* anatase TiO2 co-doped with 1 Gd on Ti and 1 F on O sites per 16 formula units, lowest arrangement found, stress-free, space group P1, the ideal anatase cell's axes a ≤ b, single domain at 0 K and fixed strain: DFT (LDA) (remark: the same calculation in r2SCAN+rVV10 missed its lab check; functionals give different space groups; the cell is polar, so this may be a frozen ferroelectric's response) permittivity between fields of ±1 MV/cm (along b) 75.6, polarization induced by 1 MV/cm (along b, in the stiffer sense) 5.62 μC/cm², energy density stored at 1 MV/cm (along b, in the stiffer sense) 2.56 J/cm³, polarization induced by 1 MV/cm (along b, in the softer sense) 7.59 μC/cm², energy density stored at 1 MV/cm (along b, in the softer sense) 2.63 J/cm³
* (Na, Nb) co-substituted perovskite BaTiO3 (2 Na on Ba sites and 2 Nb on Ti sites per 8 formula units), one quasi-random cell, stress-free, space group Cm, pseudocubic axes a ≤ b ≤ c, single domain at 0 K and fixed strain: r2SCAN+rVV10 with PBEsol's Born charges and ε∞ (remark: this method missed its lab check; seems to include a switch that may be irreversible; the cell is polar, so this may be a frozen ferroelectric's response) permittivity between fields of ±1 MV/cm (along b) 217, polarization induced by 1 MV/cm (along b, in the stiffer sense) 8.57 μC/cm², energy density stored at 1 MV/cm (along b, in the stiffer sense) 3.85 J/cm³
* anatase TiO2 co-doped with 2 Y and 1 W on Ti sites per 16 formula units, lowest arrangement found, stress-free, space group P1, the ideal anatase cell's axes a ≤ b, single domain at 0 K and fixed strain: r2SCAN+rVV10 with PBEsol's Born charges and ε∞ (remark: this method missed its lab check; the cell is polar, so this may be a frozen ferroelectric's response) permittivity between fields of ±1 MV/cm (along b) 48.4, polarization induced by 1 MV/cm (along b, in the stiffer sense) 4.10 μC/cm², energy density stored at 1 MV/cm (along b, in the stiffer sense) 2.03 J/cm³, polarization induced by 1 MV/cm (along b, in the softer sense) 4.29 μC/cm², energy density stored at 1 MV/cm (along b, in the softer sense) 2.16 J/cm³
* (Ta, N) co-substituted perovskite BaTiO3 (1 Ta on Ti sites and 1 N on O sites per 8 formula units), lowest arrangement found, stress-free, space group Cm, pseudocubic axes a ≤ b ≤ c, single domain at 0 K and fixed strain: r2SCAN+rVV10 with PBEsol's Born charges and ε∞ (remark: this method missed its lab check; seems to include a switch that may be irreversible; the cell is polar, so this may be a frozen ferroelectric's response) permittivity between fields of ±1 MV/cm (along b) 173, polarization induced by 1 MV/cm (along b, in the stiffer sense) 4.24 μC/cm², energy density stored at 1 MV/cm (along b, in the stiffer sense) 2.02 J/cm³, polarization induced by 1 MV/cm (along b, in the softer sense) 26.20 μC/cm², energy density stored at 1 MV/cm (along b, in the softer sense) 7.36 J/cm³
* (111)-stacked superlattice of perovskite-structured BaTiO3 and BaZrO3, 2 and 2 cation planes in turn, stress-free, space group Cm, pseudocubic axes a ≤ b ≤ c, single domain at 0 K and fixed strain: r2SCAN+rVV10 with PBEsol's Born charges and ε∞ (remark: this method missed its lab check; functionals disagree on whether it's polar; the cell is polar, so this may be a frozen ferroelectric's response) permittivity between fields of ±1 MV/cm (normal to the layers) 115, polarization induced by 1 MV/cm (normal to the layers, in the stiffer sense) 8.59 μC/cm², energy density stored at 1 MV/cm (normal to the layers, in the stiffer sense) 4.27 J/cm³, polarization induced by 1 MV/cm (normal to the layers, in the softer sense) 11.64 μC/cm², energy density stored at 1 MV/cm (normal to the layers, in the softer sense) 6.27 J/cm³
* 16-formula-unit anatase TiO2 cell containing 1 substitutional Gd_Ti and 1 interstitial H_i, lowest arrangement found, stress-free, space group Pm, the ideal anatase cell's axes a ≤ b, single domain at 0 K and fixed strain: r2SCAN+rVV10 with PBEsol's Born charges and ε∞ (remark: this method missed its lab check; functionals disagree on whether it's polar) permittivity between fields of ±1 MV/cm (along a) 53.8, polarization induced by 1 MV/cm (along a) 4.67 μC/cm², energy density stored at 1 MV/cm (along a) 2.31 J/cm³
* perovskite cell of 8 BaZrO3 units with 4 of its zirconium atoms replaced by hafnium, one quasi-random cell, stress-free, space group P2/m, pseudocubic axes a ≤ b ≤ c, single domain at 0 K and fixed strain: DFT (LDA) (remark: not checked against measurements; its symmetry isn't settled) permittivity between fields of ±1 MV/cm (along a) 44.5, polarization induced by 1 MV/cm (along a) 3.85 μC/cm², energy density stored at 1 MV/cm (along a) 1.93 J/cm³
* perovskite SrHfO3 with 2 In for Hf and 1 O vacancy in 8 formula units, lowest arrangement found, stress-free, space group Pm, pseudocubic axes a ≤ b ≤ c, single domain at 0 K and fixed strain: DFT-PBEsol (remark: not checked against measurements) permittivity between fields of ±1 MV/cm (along a) 28.0, polarization induced by 1 MV/cm (along a) 2.39 μC/cm², energy density stored at 1 MV/cm (along a) 1.20 J/cm³
* 16-formula-unit anatase TiO2 cell containing 1 substitutional In_Ti and 1 interstitial Li_i, lowest arrangement found, stress-free, space group Pmm2, the ideal anatase cell's axes a ≤ b, single domain at 0 K and fixed strain: DFT (LDA) (remark: the same calculation in r2SCAN+rVV10 missed its lab check; functionals give different space groups; the cell is polar, so this may be a frozen ferroelectric's response) permittivity between fields of ±1 MV/cm (along b) 71.7, polarization induced by 1 MV/cm (along b) 6.26 μC/cm², energy density stored at 1 MV/cm (along b) 2.81 J/cm³
* perovskite (SrZrO3)_8 cell with Gd occupying 2 of the Sr positions and 1 more left vacant, lowest arrangement found, stress-free, space group Pm, pseudocubic axes a ≤ b ≤ c, single domain at 0 K and fixed strain: DFT-PBEsol (remark: not checked against measurements; the cell is polar, so this may be a frozen ferroelectric's response) permittivity between fields of ±1 MV/cm (along a) 32.5, polarization induced by 1 MV/cm (along a, in the stiffer sense) 2.76 μC/cm², energy density stored at 1 MV/cm (along a, in the stiffer sense) 1.38 J/cm³, polarization induced by 1 MV/cm (along a, in the softer sense) 2.82 μC/cm², energy density stored at 1 MV/cm (along a, in the softer sense) 1.41 J/cm³
* (Y, Mo) co-doped rutile TiO2 with 2 Y and 1 Mo on Ti sites in 16 formula units, lowest arrangement found, stress-free, space group P1, the ideal rutile cell's axes a ≤ b, single domain at 0 K and fixed strain: DFT (LDA) (remark: the same calculation in r2SCAN+rVV10 missed its lab check; the rutile cell is partly reconstructed; the rutile cell can't hold a distortion that may lower it; seems to include a switch that may be irreversible; the cell is polar, so this may be a frozen ferroelectric's response; undoped rutile TiO2 comes out much too soft) permittivity between fields of ±1 MV/cm (along c) 253, polarization induced by 1 MV/cm (along c, in the stiffer sense) 15.25 μC/cm², energy density stored at 1 MV/cm (along c, in the stiffer sense) 6.97 J/cm³, polarization induced by 1 MV/cm (along c, in the softer sense) 29.41 μC/cm², energy density stored at 1 MV/cm (along c, in the softer sense) 11.21 J/cm³
* a (101) superlattice of rutile TiO2 and GeO2, 3 and 1 cation planes in turn, stress-free, space group P21/c, the ideal rutile cell's axes, single domain at 0 K and fixed strain: DFT-PBEsol (remark: the same calculation in r2SCAN+rVV10 missed its lab check; undoped rutile TiO2 comes out much too soft) permittivity between fields of ±1 MV/cm (normal to the layers) 60.7, polarization induced by 1 MV/cm (normal to the layers) 5.28 μC/cm², energy density stored at 1 MV/cm (normal to the layers) 2.63 J/cm³